Simulation summary

sublimation of 2 HgI₂(s) to Hg₂I₄(g), sheet structure in I41/amd, primitive cell of 8 formula units by r2SCAN+rVV10//rev-vdW-DF2 (remark: the same calculation in rev-vdW-DF2 missed its lab check on differences between like compounds) → static energy of sublimation ΔE_sub, phonons and molecular vibrations excluded 143.6 kJ/mol, enthalpy change on sublimation at 298 K 138.6 kJ/mol
vanadium nitride (P6̄m2, hexagonal), rhodium diffusion via vacancies, occupying the V lattice site, associated with a missing V atom by r²SCAN (remark: this method missed its lab check) → Q at fixed vacancy concentration 2.10 eV
a free-standing (001) film of 2 cation layers cut from polar orthorhombic (Pca21) HfO2, polar axis c, with 2 H2O taken up on each face per 26 Å² cell by HSE06 on r2SCAN+rVV10 geometries (remark: not checked against measurements; includes the effect of the field from its faces' net charge; it may have no barrier to the lower form; only metastable) → slab energy in excess of the bulk crystal and free H₂O at 0 K, divided by the total area of both surfaces 0.049 J/m^2, energy measured from the monoclinic (P21/c) bulk and a reservoir of free H₂O at 0 K 112.6 meV per cation
wurtzite aluminum nitride, platinum on the aluminum site, net spin moment: 1 μB for charge -2, 0 μB for charge -3 by DD-r2SCAN + one-dimensional multiphonon theory with HSE06 coupling (remark: the carrier changes its orbital on the way; such values missed their lab check badly, and real capture can be far faster) → direct nonradiative multiphonon electron capture cross section at T = 300 K, initial charge state -2 2.1e-21 cm²
LaF₃(0001) surface, ligand transfer F* + SOCl2 → Cl* + SOFCl, which hands Cl to a top La atom (originally bonded to 9 F), simulation cell with a 1.33 nm² cross-section parallel to the surface by HSE06-D3(BJ)//r2SCAN+rVV10 (remark: r2SCAN+rVV10 missed its lab check on barriers; a lower path may exist) → forward activation barrier starting from the adsorbed reactant 1.74 eV, energy of the transition state relative to the isolated reactants 0.95 eV, activation energy of the reverse reaction, measured from the adsorbed products 1.80 eV, max_(i<j) (Ej − Ei) along the reaction path, including desorption 1.74 eV
α-alumina, calcium–yttrium defect pair (Ca_{Al}–Y_{Al}), most stable geometry for each charge state by HSE (remark: not checked against measurements) → relaxation volume of the defect with charge 0 24.2 Å³
4H-silicon carbide, pair made of vanadium on the silicon site and fluorine in an interstitial position, most stable geometry for each charge state by HSE (remark: not checked against measurements) → change in charged-state formation energy at EF = VBM, q = -1, hydrostatic ΔV/V = -1.5% 270 meV, change in charged-state formation energy at EF = VBM, q = -1, hydrostatic ΔV/V = +1.5% -262 meV, change in defect formation energy at -2% biaxial strain in the (001) plane for charge state -1, with the Fermi level at the VBM 565 meV, change in defect formation energy at +2% biaxial strain in the (001) plane for charge state -1, with the Fermi level at the VBM -747 meV, strain-induced shift in formation energy for the lowest-energy defect orientation, uniaxial stress along [100], -1% strain, q = -1, EF = E_VBM 38 meV, strain-induced shift in formation energy for the lowest-energy defect orientation, uniaxial stress along [100], +1% strain, q = -1, EF = E_VBM -178 meV
wurtzite gallium nitride, molybdenum on the gallium site, charge +1, spin 1, about C3v symmetry, nucleus: Mo with 4 N at 1.97 to 2.02 Å, part of the defect and with the most spin by r2SCAN on HSE06 geometries (remark: transition-metal guests' couplings missed their lab check; the orbital term is left out, and may be large) → ⁹⁵Mo Fermi contact coupling 60.2 MHz, anisotropic ⁹⁵Mo hyperfine constant b (A∥ = a + 2b) -3.89 MHz
intermediate in the aqueous oxidation of the Si-Si bond of SiH(OH)-Si on an edge of a ten-atom cage cut from silicon and capped with H, as on a (100) face (a cluster model of silicon) by H2O2 with HF, 3 further explicit waters, etchant at 1 mol/L, its parts already together, multistep oxidation; at this point: adduct by ωB97M-V/SMD//B3LYP-D4 → Wiberg index of the scissile Si–Si bond to the leaving group 0.94, charge of the central Si in Knizia's intrinsic atomic orbital scheme 0.66 e, partial charge on the leaving silicon from intrinsic atomic orbital analysis 0.01 e
ZnInGaO4 (R3m), Na on Zn's site, ordered model, charge -1, no free-carrier scattering, 1e20 defects/cm³ by PBEsol (partly with r2SCAN force constants) + T-matrix and Boltzmann transport (remark: the same calculation in r2SCAN missed its lab check on dopants that give free carriers; the change in the bonds probably reaches beyond the atoms calculated; the real, disordered material conducts heat much less well) → mean inverse phonon lifetime at 1.5 THz from the defect mass difference alone 0.22 ns⁻¹
interstitial hydrogen in amorphous indium tin zinc oxide (In:Sn:Zn = 4:1:1), 150-atom model no. 3, EF = E_CBM, chemical potential from ½H₂ by HISS (remark: a learned potential made the glass; the activation energy is too high, to judge by measurements on In-Ga-Zn oxides) → sum of the lowest formation energy and the long-range migration barrier, charge +1 0.01 eV
Al at the coincidence-site interface formed by joining Mo(110) to Ti(0001), substitution at the most compressed Mo site, one solute atom every 1.05 nm², surface cells coinciding 15:14, rotation angle 0.4°, Ti strained 1.4%/-0.6% by r²SCAN (remark: not checked against measurements; an idealized interface, with no sites tried inside the Ti; the partner has distorted; a lower, rearranged form isn't counted; may depend strongly on the coverage) → solute segregation energy, referenced to a substitutional site in bulk Mo (negative values favour segregation) 0.28 eV
pristine (010) facet of Pnma NiSi (smallest lattice constant b), N atom (bonded to 2 C and Zr, and to Si of the surface; one of 2 alike) of intact adsorbed ZrCp(NMe2)3, θ = 0.44 nm⁻² by PBEsol ΔSCF on r2SCAN+rVV10 geometries (remark: not checked against measurements; the thin slab distorts; the surface is metastable, as it has a lower form; partly dissociated, with a bond stretched by over 18%) → core-level N 1s binding-energy shift (relative to N bonded to 2 C and Zr in gaseous ZrCp(NMe2)3, a mean over 3 such atoms, after adding the adsorbate-free surface's work function) 0.82 eV
water-mediated scission of the Si-Si σ bond in Si(OH)₃-Si(OH)₃ in the aqueous phase (silicon cluster model), microsolvated by 3 additional waters, in pure water, associative channel by ωB97M-V/C-PCM//B3LYP-D4 (remark: this method missed its lab check) → activation free energy at 25 °C (largest rise from the reactants or any earlier minimum) 115.9 kJ/mol, log10 of the reaction rate per bond in 1/s from the Eyring equation for pure water at 25 °C -7.5
α-quartz silica, arsenic–gallium defect pair (As_{Si}–Ga_{Si}), most stable geometry for each charge state by HSEsol (remark: the pair may not be bound; not checked against measurements) → lowest eigenvalue of the elastic dipole tensor in charge state -2, with the Fermi level at the VBM (positive for lattice expansion) -1.6 eV, middle eigenvalue of the elastic dipole tensor, charge state -2, EF at the valence band maximum (positive for lattice expansion) 3.0 eV, P_max(q = -2, EF = E_VBM), largest eigenvalue of the elastic dipole tensor (positive = expansion) 13.7 eV
diamond-cubic germanium (Fd3̄m, cubic), vacancy–fluorine defect pair (V_{Ge}–Fᵢ), at the measured lattice, charge 0, spin 1/2, about Cs symmetry, nucleus: Ge with 4 Ge at 2.43 to 2.45 Å, 2.43 Å from the atom with the most spin by HSE (remark: sensitive to the k-mesh; the isotropic part lacks core polarization) → principal HFCC A(⁷³Ge), smallest in magnitude -6.50 MHz, ⁷³Ge hyperfine principal value A2 (ordered by magnitude) -7.52 MHz, largest-magnitude principal value of the ⁷³Ge hyperfine tensor -14.6 MHz